{"compound": "Mo3W3Si2", "space_group": "R32", "system": "-1% biaxial strain in the (0001) plane", "method": "HSEsol+SOC", "calculated band gap [eV]": 0.00}
{"compound": "PbZnTe₂", "space_group": "No. 160", "system": "-1% biaxial strain in the (0001) plane", "method": "GW (G0W0 from r2SCAN)", "calculated band gap [eV]": 1.26}
{"compound": "SrPdBr₆", "space_group": "No. 148", "method": "HSE06", "calculated band gap [eV]": 1.87}
{"compound": "Rh₃ReAs₄", "space_group": "No. 6", "system": "+2% biaxial strain in the (001) plane", "method": "r2SCAN+SOC", "calculated band gap [eV]": 0.00}
{"compound": "BaSr₂Mg₃O₆", "space_group": "No. 5", "system": "+4.5% shear strain between [100] and [010]", "method": "HSE06", "calculated band gap [eV]": 4.62}
{"compound": "CsNa₂AsSe₄", "space_group": "No. 121", "method": "PBEsol", "calculated band gap [eV]": 1.19}
{"compound": "NiPtPdCu", "space_group": "No. 216", "method": "HSE06", "calculated band gap [eV]": 0.00}
{"compound": "Fr₅BrClI₃", "space_group": "No. 2", "system": "P1 order with 42% unlike pairs", "method": "HSE06", "calculated band gap [eV]": 4.48}
{"compound": "Ba₈Te₃SeH₈", "space_group": "No. 12", "method": "DD-r2SCANH", "calculated band gap [eV]": 2.92}
{"compound": "MgYCu₄", "space_group": "No. 216", "method": "LDA", "calculated band gap [eV]": 0.00}
{"compound": "CsSrBr₃ (cesium strontium bromide)", "space_group": "No. 127", "method": "revM11", "calculated band gap [eV]": 9.87}
{"compound": "Sr₂PtCoSi₂", "space_group": "No. 115", "system": "-0.8% biaxial strain in the (001) plane", "method": "HSE06", "calculated band gap [eV]": 0.00}
{"compound": "NbSe2Cl2", "system": "sheet, +2% uniaxial strain in its plane, at right angles to a shortest lattice vector", "method": "HLE17", "calculated band gap [eV]": 1.36}
{"compound": "Co₂AuSn", "space_group": "No. 123", "method": "SCAN", "calculated band gap [eV]": 0.00}
{"compound": "AlInB₈P₆Sb₄", "space_group": "No. 6", "method": "PBEsol", "calculated band gap [eV]": 0.00}
{"compound": "CaCoNiGa₂", "space_group": "No. 131", "method": "HSE12", "calculated band gap [eV]": 0.00}